Calculated properties

[RPBE-D3(0) on r2SCAN+rVV10 geometries] one HCl molecule on free-standing monolayer h-BN with a ten-atom hole (two fused rings) whose 8 rim atoms each carry one H, the relaxed defect's two sides differ, and one is called the upper (remark: r2SCAN+rVV10 missed its lab check on the few such cases measured; partly strain, at r2SCAN+rVV10's lattice constant): barrier to pass through the sheet from its physisorption well on the upper side = 0.20 eV